Within r²SCAN, Mg2GaSbO6 (R3) is found to have an average phonon frequency of the Mg atoms of 342 1/cm, an average phonon frequency of the Ga atoms of 222 1/cm, an average phonon frequency of the Sb atoms of 246 1/cm and an average phonon frequency of the O atoms of 473 1/cm.

PtGaO4 (I41md) was studied in r²SCAN, where its mean vibrational frequency equals 405 1/cm, its first-moment Debye temperature equals 777 K, its largest phonon band gap equals 112 1/cm, its zero-point energy equals 75.4 meV atom⁻¹ and its isochoric specific heat capacity (298 K) equals 0.327 kJ/(kg K).

Within r2SCAN+rVV10, In4AsP3 (Amm2) is found to have an isochoric specific heat capacity (298 K) of 0.291 kJ/(kg K).

Within r²SCAN, Cu3MoS4 (P-43m) is found to have an averaged Cu self-IFC of 70 N/m, an averaged Mo self-IFC of 347 N/m and an averaged S self-IFC of 144 N/m.

Within r²SCAN, BaS3O9 (P21) is found to have a powder SHG coefficient of 0.91 pm/V, a largest second-harmonic generation d coefficient for all-parallel polarisations of 1.66 pm/V and a Miller's rule coefficient Δ of 0.304 pm/V.

Holes in PbSe2 (Pa-3) was studied in r2SCAN+SOC (remark: The undoped crystal's own electrons and holes change the coefficient by 10 μV/K or more up to 10¹⁸ per cm³ at 300 K, up to 10¹⁹ at 600 K and up to 10¹⁹ at 900 K, and the second set's often at heavier doping and lower temperature too. Those values hang on the gap, and on giving electrons and holes the same relaxation time. r2SCAN usually makes a gap too narrow. HSE06 gives these bands a gap of 0.32 eV), where its (S²σ/τ)_max at T = 300 K equals 3.2 ×10¹⁰ W/(m K² s), its (S²σ/τ)_max at T = 600 K equals 11 ×10¹⁰ W/(m K² s) and its (S²σ/τ)_max at T = 900 K equals 23 ×10¹⁰ W/(m K² s).

hP12-WB2 was studied in r²SCAN, where its superconducting pairing gap equals 0.035 meV, its London penetration depth λ_L equals 40 nm, its ξ equals 3100 nm, its renormalized Sommerfeld coefficient γ_0(1 + λ_ep) equals 2.2 mJ/(K² mol of formula units), its D(E_F) including both spins equals 0.23 per eV per atom and its plasma frequency equals 5.7 eV.

CaYbH2Cl2 (P4mm) (at 600 K) was studied in r²SCAN, where its wavenumber below which modes carry 50% of the heat in a polycrystal with 100 nm grains equals 64 1/cm and its wavenumber below which modes carry 90% of the heat in a polycrystal with 100 nm grains equals 193 1/cm.

Holes in La3WN5 (I4/mcm) was studied in HSE06+SOC, where its Seebeck coefficient α for a doping density of 1e+18/cm³ at 600 K equals 742 μV K⁻¹, its Seebeck coefficient α for a doping density of 1e+19/cm³ at 600 K equals 544 μV K⁻¹, its Seebeck coefficient α for a doping density of 1e+20/cm³ at 600 K equals 346 μV K⁻¹ and its Seebeck coefficient α for a doping density of 1e+21/cm³ at 600 K equals 155 μV K⁻¹.

Within r2SCAN+U, Na3FeO3 (P21/c) (for T = 300 K) is found to have a κ_L ∥ a (within one 100 nm grain) of 2.7 W m-1 K-1, a lattice thermal conductivity along the b axis within a single 100 nm grain of 1.9 W m-1 K-1 and a lattice thermal conductivity κ_L of an individual 100 nm crystallite along the c axis of 3.0 W m-1 K-1.

AsP (R-3m) (at 300 K) was studied in r2SCAN+rVV10 (remark: metallic, and in good metals electrons carry most of the heat; the lattice part leaves out scattering by electrons, so may be too high), where its κ_L ∥ a (within one 100 nm grain) equals 19 W m-1 K-1, its lattice thermal conductivity along the b axis within a single 100 nm grain equals 19 W m-1 K-1 and its lattice thermal conductivity κ_L of an individual 100 nm crystallite along the c axis equals 0.67 W m-1 K-1.

Within r²SCAN, Cu2MnInS4 (I-42m) (for T = 300 K) (remark: metallic, and in good metals electrons carry most of the heat; the lattice part leaves out scattering by electrons, so may be too high) is found to have a κ_ph of 11 W m-1 K-1, a monoisotopic lattice thermal conductivity of 11 W m-1 K-1, a lattice thermal conductivity at a crystallite size of 100 nm of 4.6 W m-1 K-1, a thermal diffusivity α (lattice only) of 6.0 mm²/s, a ρc_v of 1.88 MJ/(m³ K) and an anharmonic phonon linewidth as a percentage of phonon frequency (weighted by heat capacity) of 1.8.

Within r²SCAN, CdP2 (Pna21) (remark: signs depend on the cell's orientation) is found to have a second-order nonlinear coefficient d33 of -26.6 pm/V, a second-order nonlinear coefficient d32 of -26.0 pm/V and a second-order nonlinear coefficient d31 of 12.6 pm/V.

Within r2SCAN and r2SCAN+rVV10, Sr3ScP3 (Pnma) is found to have a static dielectric constant κ of 14.8.

Sn5Te6 (R-3m) was studied in r²SCAN, where its electron–phonon coupling constant λ equals 0.53, its percentage of the electron-phonon coupling constant λ from the three lowest branches equals 18 %, its superconducting transition temperature equals 0.68 K, its T_c (anisotropic) equals 0.75 K, its McMillan T_c equals 0.80 K and its Allen–Dynes T_c equals 0.82 K.

Within HSE06+SOC, p-type carriers in MgHg2CdTe4 (I-42m) is found to have a (S²σ/τ)_max at T = 300 K of 5.9 ×10¹⁰ W/(m K² s), a (S²σ/τ)_max at T = 600 K of 16 ×10¹⁰ W/(m K² s) and a (S²σ/τ)_max at T = 900 K of 31 ×10¹⁰ W/(m K² s).

Cu2CdSnTe2Se2 (Fmm2) was studied in r2SCAN+SOC (remark: The undoped crystal's own electrons and holes change the coefficient by 10 μV/K or more up to 10¹⁹ per cm³ at 300 K, up to 10²⁰ at 600 K and up to 10²⁰ at 900 K, and the second set's often at heavier doping and lower temperature too. Those values, of which some even have their sign reversed, hang on the overlap, and on giving electrons and holes the same relaxation time. r2SCAN can close a real gap. HSE06 gives these bands a gap of 0.39 eV), where its n_i(300 K) equals 7.9e+18 cm⁻³, its n_i(600 K) equals 2.1e+19 cm⁻³ and its n_i(900 K) equals 4.4e+19 cm⁻³.

Within r2SCAN+SOC, conduction electrons in C4H5LiO6 (P21) (remark: The electrons are so heavy that they may hop rather than move in bands, which the calculation assumes) is found to have a Seebeck coefficient α for a doping density of 1e+18/cm³ at 600 K of -819 μV K⁻¹, a Seebeck coefficient α for a doping density of 1e+19/cm³ at 600 K of -621 μV K⁻¹, a Seebeck coefficient α for a doping density of 1e+20/cm³ at 600 K of -422 μV K⁻¹ and a Seebeck coefficient α for a doping density of 1e+21/cm³ at 600 K of -220 μV K⁻¹.

Within HSE06+SOC, Mg2Cd3TeS4 (I-4m2) is found to have an undoped thermopower at 900 K with ∇T along a of -260 μV K⁻¹ and a thermoelectric power of the undoped crystal parallel to the c axis at 900 K of -1006 μV K⁻¹.

Within r2SCAN+SOC, ErAlGe (Cmcm) (remark: The undoped crystal's own electrons and holes change the coefficient by 10 μV/K or more up to 10²¹ per cm³ at 300 K, up to 10²¹ at 600 K and up to 10²¹ at 900 K, and the second set's often at heavier doping and lower temperature too. Those values hang on the overlap, and on giving electrons and holes the same relaxation time. r2SCAN can close a real gap) is found to have a ratio of a-axis electrical conductivity to relaxation time at 300 K without doping of 470 ×10¹⁸ per Ω m s, a ratio of a-axis electrical conductivity to relaxation time at 600 K without doping of 480 ×10¹⁸ per Ω m s, a ratio of a-axis electrical conductivity to relaxation time at 900 K without doping of 480 ×10¹⁸ per Ω m s, a ratio of b-axis electrical conductivity to relaxation time at 300 K without doping of 240 ×10¹⁸ per Ω m s, a ratio of b-axis electrical conductivity to relaxation time at 600 K without doping of 240 ×10¹⁸ per Ω m s and a ratio of b-axis electrical conductivity to relaxation time at 900 K without doping of 230 ×10¹⁸ per Ω m s.

Within r²SCAN, Y4Ga6Al7 (Im-3m) is found to have a plasma frequency of 4.3 eV, a root mean square electron velocity on the Fermi surface of 0.63 ×10⁶ m/s, a D(E_F) including both spins of 0.34 per eV per atom, an electron–phonon coupling constant λ of 0.42, an electron–phonon transport coupling constant λ_tr of 0.43 and a phonon energy at 50% of the integrated transport EPC strength λ_tr of 17 meV.

Within r²SCAN, LiScP2O7 (P21) is found to have a frequency of the highest polar LO mode of 1258 1/cm.

Conduction electrons in DyCuW2O8 (P-1) was studied in r2SCAN+SOC (remark: The undoped crystal's own electrons and holes change the coefficient by 10 μV/K or more up to 10¹⁸ per cm³ at 900 K, and the second set's often at heavier doping and lower temperature too. Those values hang on the gap, and on giving electrons and holes the same relaxation time. r2SCAN usually makes a gap too narrow. In the DFT code and without spin-orbit coupling, HSE06 gives these bands a gap of 2.37 eV), where its (S²σ/τ)_max at T = 300 K equals 9.7 ×10¹⁰ W/(m K² s), its (S²σ/τ)_max at T = 600 K equals 20 ×10¹⁰ W/(m K² s) and its (S²σ/τ)_max at T = 900 K equals 23 ×10¹⁰ W/(m K² s).

Within r²SCAN, CeHf7O16 (P1) (remark: signs depend on the cell's orientation) is found to have a piezoelectric charge constant (d21) of -2.2 pC/N, a piezoelectric charge constant (d22) of -0.5 pC/N, a piezoelectric charge constant (d23) of -3.8 pC/N, a piezoelectric charge constant (d24) of 1.6 pC/N, a piezoelectric charge constant (d25) of 1.4 pC/N and a piezoelectric charge constant (d26) of 0.6 pC/N.

Electrons in Rb2B12H12 (Fm-3) was studied in HSE06+SOC, where its Seebeck coefficient α for a doping density of 1e+18/cm³ at 300 K equals -421 μV K⁻¹, its Seebeck coefficient α for a doping density of 1e+19/cm³ at 300 K equals -229 μV K⁻¹ and its Seebeck coefficient α for a doping density of 1e+20/cm³ at 300 K equals -79 μV K⁻¹.

AgCu2TaS4 (P-42m) was studied in r²SCAN, where its elastic constant C11 equals 86.6 GPa, its elastic constant C12 equals 13.9 GPa, its elastic constant C13 equals 11.9 GPa, its elastic constant C33 equals 68.4 GPa, its elastic constant C44 equals 11.3 GPa and its elastic constant C66 equals 18.8 GPa.

RbSm(CO3)2 (C2/c) was studied in r²SCAN, where its F_vib including zero-point energy at 50 K equals 96 meV atom⁻¹, its F_vib including zero-point energy at 100 K equals 93 meV atom⁻¹, its F_vib including zero-point energy at 200 K equals 81 meV atom⁻¹, its F_vib including zero-point energy at 298 K equals 62 meV atom⁻¹, its F_vib including zero-point energy at 600 K equals -28 meV atom⁻¹ and its F_vib including zero-point energy at 1000 K equals -197 meV atom⁻¹.

Li2MgGeO4 (Pmn21) (for T = 600 K) was studied in r²SCAN, where its third-order force as a percentage of the second-order force for classical thermal displacements equals 25, its 4ph percentage of the scattering rate of heat-carrying modes equals 8 and its 100 × κ_C/(κ_P + κ_C) equals 7.

Mn3Co20B6 (Fm-3m) (for T = 300 K) was studied in r²SCAN (remark: metallic, and in good metals electrons carry most of the heat; the lattice part leaves out scattering by electrons, so may be too high), where its PBEsol Wiedemann-Franz electronic thermal conductivity κ_el at 300 K equals 5.2 W m-1 K-1, its κ_ph equals 8.1 W m-1 K-1, its monoisotopic lattice thermal conductivity equals 8.1 W m-1 K-1, its lattice thermal conductivity at a crystallite size of 100 nm equals 5.4 W m-1 K-1, its thermal diffusivity α (lattice only) equals 2.2 mm²/s, its ρc_v equals 3.60 MJ/(m³ K) and its anharmonic phonon linewidth as a percentage of phonon frequency (weighted by heat capacity) equals 0.96.

Conduction electrons in YCuOS (P4/nmm) was studied in HSE06+SOC, where its Seebeck coefficient α for a doping density of 1e+18/cm³ at 300 K equals -366 μV K⁻¹, its Seebeck coefficient α for a doping density of 1e+19/cm³ at 300 K equals -180 μV K⁻¹ and its Seebeck coefficient α for a doping density of 1e+20/cm³ at 300 K equals -56 μV K⁻¹.

HfNF (P21/c) (for T = 600 K) was studied in r²SCAN, where its median MFP of heat-carrying phonons equals 2.1 nm, its median v_g of heat-carrying phonons equals 3.3 km s⁻¹ and its median τ_ph (heat carriers) equals 1.0 ps.

Within r2SCAN+rVV10, AsS5F (P1) (remark: has imaginary modes; without LO-TO splitting) is found to have a top zone-centre optical mode of 555 1/cm.